First-principles data

We ran hybrid DFT (HSE06) on Pd2Cu2Sn [I4mm] (remark: without LO-TO splitting) and found that its ω_max(Γ) is 182 1/cm.